First-principles data

| Compound | Symmetry | Case | Method | Remark | Result |
|---|---|---|---|---|---|
| pristine TiN(100) | - | ordered monolayer of the carboxylic acid C7H6O2 (R-COOH → RCOO* + ½ H2, R = phenyl), areal density 4.48 nm⁻², 2-molecule supercell | optB88-vdW on rev-vdW-DF2 geometries | not checked against measurements | ΔE_rxn per molecule (vs uncoated surface + gas, negative if favourable) -2.90 eV |
| clean (0001) facet of Ru | - | reaction Mo(MeCp)(CO)2(NO) → Mo(MeCp)(CO)2* + NO* (Mo(MeCp)(CO)2(NO) = dicarbonyl(methylcyclopentadienyl)(nitrosyl)molybdenum), 1.01 nm² supercell, gas pressure 10 Pa | transition-state theory on rev-vdW-DF2//r2SCAN+rVV10 | this method missed its lab check on sticking probabilities; the product can fall back, so it assumes a further step that takes 1 s; with estimated vibrations | log10 of the net turnover frequency in s⁻¹ at 150 °C, neglecting competing reactions -3.3; log10 of the net turnover frequency in s⁻¹ at 250 °C, neglecting competing reactions -2.3; log10 of the net turnover frequency in s⁻¹ at 350 °C, neglecting competing reactions -1.7; log10 of the net turnover frequency in s⁻¹ at 450 °C, neglecting competing reactions -1.2 |
| magnesium oxide | Fm-3m, no. 225 | sheared along [001] on (110), cell otherwise free to relax | r2SCAN | past the first instability in r2SCAN | minimum Mg–O distance at maximum stress among atoms that are neighbors in the unstrained crystal 2.03 Å; d_max(Mg–O) at peak stress over pairs that are neighbors at zero strain 2.23 Å |
| pseudomorphic V/Ru(0001) | - | 3 atomic layers | r2SCAN+rVV10 | - | Φ 4.56 eV; shortest distance between the first layer and substrate Ru atoms 2.50 Å; net atomic charge from Bader analysis, per first-layer atom 0.36 e; unsigned Hirshfeld spin moment per atom in the outermost layer 1.18 Bohr magnetons; top-layer d-band centroid relative to the Fermi energy 0.69 eV |
| amorphous InGaZnO4 (cooled at 270 K/ps) | - | O atom (bonded to 1 In, 1 Ga and 1 Zn; 2.83 Å from the defect) at an O vacancy (charge 0; the missing O was bonded to 2 In and 1 Ga; nearest metals Ga at 1.6 Å, In at 1.7 Å, In at 2.5 Å, In at 3.5 Å and In at 3.5 Å) | r2SCAN | not checked against measurements; a learned potential made the glass; with the core hole its sign may differ | initial-state O 1s core-level shift (CLS) from the mean O binding energy in the defect-free film -0.28 eV; ΔE_B(O 1s, initial state) with respect to the same site in the defect-free cell -0.02 eV |
| CH3O* dissociation to CH3* + O* on the RhAl(110) surface exposing both Al and Rh | - | - | optB88-vdW//rev-vdW-DF2 | not checked against measurements | ΔE_r (each adsorbed species calculated separately) -0.28 eV |
| fcc Ir | Fm-3m | C migration by the interstitial mechanism, path: the lowest for long-range travel | PBEsol | this method missed its lab check | E_m(ΔV/V_0 = -1.5%, hydrostatic strain) 1.802 eV; E_m(ΔV/V_0 = +1.5%, hydrostatic strain) 1.609 eV; diffusion barrier with -2% equibiaxial strain applied in the (111) plane (most favourable orientation) 1.689 eV; diffusion barrier with +2% equibiaxial strain applied in the (111) plane (most favourable orientation) 1.160 eV; migration energy at -1% strain under uniaxial stress along [100], most favorable orientation 1.721 eV; migration energy at +1% strain under uniaxial stress along [100], most favorable orientation 1.665 eV |
| 4H-SiC | P63mc | F on C's site next to interstitial F, 4H polytype, charge +1, spin 1/2, on the quasi-cubic site of C, about C1 symmetry, nucleus: Si with 1 F at 1.80 Å and 3 C at 1.83 to 1.85 Å, 3.63 Å from the atom with the most spin | HSE06 | probably depends on the cell's size | spin density integrated over the atom's Voronoi cell 0.125 electrons; s-orbital spin population in the atom's PAW sphere 0.005 electrons; p-orbital spin population in the atom's PAW sphere 0.054 electrons; d-projected spin magnetization within the atom's PAW sphere 0.003 electrons |
| alpha-quartz SiO2 | P3221 | P on O's site, net spin 1 μB at charge +4 and 0 μB at charge +3, in a metastable form at charge +3 | DD-r2SCAN | it has rearranged away from the named sites; one charge is never the lowest (negative U); a lower electronic state was found; an unsure charge correction; such values missed their lab check | vertical optical emission energy, conduction band to defect, charge +4 before capture 4.34 eV; vertical photoionization energy for electron emission from charge state +3 6.79 eV; vertical emission energy for radiative hole capture at charge state +3 3.79 eV; optical ionization energy (vertical) for hole detrapping from charge +4 6.24 eV |
| Zn/O co-substituted wurtzite Al0.67Sc0.33N (2.08% of cation sites Zn, 2.08% of anion sites O) | - | fully relaxed Al31Sc16ZnN47O supercell, one special quasi-random structure | r2SCAN+rVV10 | this method missed its lab check | electromechanical coupling coefficient k_t² 24.4 % |
| electron-impact dissociative attachment of MnH(CO)2 gas forming Mn(CO)2 and H⁻ | - | - | PBE0-D3(BJ)//ωB97X-D3(BJ) | not checked against measurements; a ground state's spin is unsure | 0 K thermochemical threshold energy 1.69 eV |
| bare NiAl(110) | - | Al atom (bonded to 2 C and Cl, and to Ni of the surface) of intact adsorbed AlMe2Cl, coverage 1.08 per nm² | PBEsol ΔSCF on r2SCAN+rVV10 geometries | its lab check passed, but had no case like this | E_B(Al 2p3/2) − E_B(substrate Al 2p3/2) 0.03 eV |
| gas-phase reaction Si(OCH3)3(CH2CH2CH3) + cyclo[CH2SiH2CH2SiH2] → Si(OCH3)2(CH2CH2CH3)(CH2SiH2CH2SiH2OCH3) | - | second reactant: a molecular model of a carbosilane ring of two Si; surface modeled: a low-k organosilicate | transition-state theory with Eckart tunneling on PW6B95-D3(BJ)//ωB97X-D3(BJ) | not checked against measurements | common logarithm of the high-pressure limiting rate coefficient in cm³ molecule⁻¹ s⁻¹ at 100 °C -37.1; common logarithm of the high-pressure limiting rate coefficient in cm³ molecule⁻¹ s⁻¹ at 200 °C -32.8; common logarithm of the high-pressure limiting rate coefficient in cm³ molecule⁻¹ s⁻¹ at 300 °C -30.0; common logarithm of the high-pressure limiting rate coefficient in cm³ molecule⁻¹ s⁻¹ at 400 °C -27.9 |
| interstitial carbon impurity in an asymmetric Σ75 coincidence boundary of fcc copper, (3 -4 0)/(2 -11 10), 52.2° | - | 70 sites prescreened with a machine-learned potential, this one at rank 50 from the most stable, 1.04 solute atoms per square nanometre | r2SCAN | not checked against measurements | segregation energy vs. lowest-energy bulk site in Cu (E_seg < 0: bound) -0.30 eV |
| the aqueous cleavage of the Si-Si bond of Si(SiH3)2(OH)-SiH3 (a cluster model of silicon) by NH2O⁻ | - | 3 further explicit waters, etchant at 1 mol/L, associative path | ωB97M-V/SMD//B3LYP-D4 | this method missed its lab check | ΔG of the reactant complex vs. separated reactants (25 °C) -23.0 kJ/mol; Gibbs energy of activation for TS1 measured from the separated reactants (Si-O formation and H transfer, 25 °C) 11.0 kJ/mol; Gibbs free energy of the first intermediate (adduct) relative to the separated reactants at 25 °C -8.8 kJ/mol; Gibbs free energy of TS2 (Si–Si bond cleavage) relative to the separated reactants at 25 °C 13.3 kJ/mol; ΔG of the second intermediate vs. separated reactants (bond broken, new group bound to the center, 25 °C) -0.4 kJ/mol; Gibbs free energy of TS3 (H transfer) relative to the separated reactants at 25 °C 2.7 kJ/mol |
| proton bonded to O at the 180° domain wall on (100) in polar orthorhombic (Pca2₁) Hf0.5Zr0.5O2 | - | unreversed tetragonal mode, in-register polar layers, c-layered cations, q = +1, O site (CN = 4) at nonpolar parent position (0.25, 0.25, 0.25), A_DW = 51 Å² per defect, DW motion via intra-tetrahedral O displacement | r2SCAN on r2SCAN+rVV10 geometries | not checked against measurements; depends on the cell's width | clean-wall barrier for an equal wall area 0.292 eV |